## zincblende SiGe, substitutional selenium on the silicon site, an ordered alloy, charge +1, spin 1/2, about Td symmetry, nucleus: Si with 4 Ge at 2.40 Å, 5.92 Å from the atom with the most spin, mean of 12 alike
DD-PBE0 on HSE06 geometries results
remark: the isotropic part lacks core polarization
isotropic ²⁹Si hyperfine parameter A_iso: -13.3 MHz
²⁹Si anisotropic HFCC A_aniso (A∥ = A_iso + 2A_aniso): -0.64 MHz

## 3C-SiC, substitutional vanadium on the silicon site, 3C polytype, charge 0, spin 1/2, about D2d symmetry, nucleus: Si with 4 C at 1.87 to 1.89 Å, 3.1 Å from the atom with the most spin, mean of 8 alike
DD-PBE0 on HSE06 geometries results
remark: the isotropic part lacks core polarization
isotropic ²⁹Si hyperfine parameter A_iso: -26.2 MHz
²⁹Si anisotropic HFCC A_aniso (A∥ = A_iso + 2A_aniso): -1.56 MHz

## diamond cubic Si (Fd-3m), Au on Si's site next to Sn on Si's site, charge 0, spin 1/2, about Cs symmetry, nucleus: Si with 4 Si at 2.36 Å, 3.82 Å from the atom with the most spin, mean of 2 alike
PBEsol on HSE06 geometries results
remark: the isotropic part lacks core polarization
isotropic ²⁹Si hyperfine parameter A_iso: -20.2 MHz
²⁹Si anisotropic HFCC A_aniso (A∥ = A_iso + 2A_aniso): -3.92 MHz

## beta-Si3N4 (P63/m), antisite silicon on the nitrogen sublattice paired with substitutional titanium on the silicon site, charge +2, spin 3/2, on the N site with 3 Si at a mean 1.74 Å, about Cs symmetry, nucleus: Si with 4 N at 1.73 to 1.75 Å, 4.14 Å from the atom with the most spin, mean of 2 alike
DD-PBE0 on HSE06 geometries results
remark: the ground state is unsure; the isotropic part lacks core polarization
isotropic ²⁹Si hyperfine parameter A_iso: -6.06 MHz
²⁹Si anisotropic HFCC A_aniso (A∥ = A_iso + 2A_aniso): -0.50 MHz

## HfSiO4 (I41/amd), P on Si's site next to P on Si's site, charge +1, spin 1/2, about C1 symmetry, nucleus: Si with 4 O at 1.62 to 1.63 Å, 5.51 Å from the atom with the most spin
r²SCAN on HSE06 geometries results
remark: this charge is never the stable one; the isotropic part lacks core polarization
isotropic ²⁹Si hyperfine parameter A_iso: -1.92 MHz
²⁹Si anisotropic HFCC A_aniso (A∥ = A_iso + 2A_aniso): -0.21 MHz